{"compound": "Ca2ScAgO4", "space_group": "P4/mmm", "method": "PBEsol", "enthalpy of formation [eV atom⁻¹]": -2.4}